First-principles data

Calculations on the reaction O-H* + Y(MeCp)3 → O-Y(MeCp)2* + MeCpH (Y(MeCp)3 = tris(methylcyclopentadienyl)yttrium) at a full inhibitor layer of aniline (bound by aniline + OH* → C6H6N* + H2O; 4.2 per nm²), less one molecule per cell, on a-HfO2 with an OH site density of 6.7 sites/nm² (10 Pa gas pressure, 1.19 nm² cell) with transition-state theory on ωB97M-V//r2SCAN+rVV10 (remark: not checked against measurements; a surface atom is drawn up, over an unknown barrier; an unconfirmed saddle; one patch of a glass that a learned potential made; with estimated vibrations) yield a log₁₀ of the net reaction rate per surface site (s⁻¹) at 150 °C, side reactions ignored of -19.4, a log₁₀ of the net reaction rate per surface site (s⁻¹) at 250 °C, side reactions ignored of -16.3 and a log₁₀ of the net reaction rate per surface site (s⁻¹) at 350 °C, side reactions ignored of -14.2.